First-principles data

According to r²SCAN, an As–As bonded As dangling bond with two further Ga back-bonds, close to the Al₂O₃-on-As-terminated GaAs(001) interface (1.6 Å into the GaAs from interface 2, the lower As-terminated (001) face of GaAs against Al2O3, total charge 0, reaction: As-H + H′2 → As-H′ + HH′) (remark: one path at one site in one model; an end point may not be fully relaxed; not checked against measurements) has an E_rel of the initial state (ref. charge-neutral passivated site alone and free H₂) of 0.24 eV.
At the HISS level, a dangling bond on an O atom bonded to three Hf, near the interface between amorphous HfO₂ and 1L MoS₂ (1.4 Å into the amorphous HfO2 from interface 2, total charge 0, reaction: O-H + H′2 → O-H′ + HH′) (remark: one path at one site in one model; not checked against measurements) shows an E_rel of the initial state (ref. charge-neutral passivated site alone and free H₂) of 0.42 eV and a ΔE of the final state (reference: passivated site alone at q = 0 and free H₂) of 0.42 eV.
According to r²SCAN, Ge_2O≡Ge dangling bond near the Ge(001)/HfO₂ interface (0.4 Å into the Ge from interface 2, the lower (001) face of Ge against HfO2, total charge 0, reaction: Ge-H + H′2 → Ge-H′ + HH′) (remark: one path at one site in one model; an end point may not be fully relaxed; the path dips below its start; not checked against measurements) has an E_rel of the initial state (ref. charge-neutral passivated site alone and free H₂) of 0.55 eV.